Calculated properties

With r2SCAN, we obtain for Rh in Fm-3m (under a constant hydrostatic tension of 2 GPa, in shear on (111) along [11-2], other stresses relaxed, stress and strain counted from the hydrostatic state) a d(Rh–Rh) (most elongated Rh–Rh bond, shear strain γ = 0%) of 2.694 Å, a d(Rh–Rh) (most elongated Rh–Rh bond, shear strain γ = 1.4%) of 2.711 Å, a d(Rh–Rh) (most elongated Rh–Rh bond, shear strain γ = 3.5%) of 2.737 Å, a d(Rh–Rh) (most elongated Rh–Rh bond, shear strain γ = 7%) of 2.785 Å, a d(Rh–Rh) (most elongated Rh–Rh bond, shear strain γ = 10.5%) of 2.838 Å and a d(Rh–Rh) (most elongated Rh–Rh bond, shear strain γ = 12.2%) of 2.867 Å.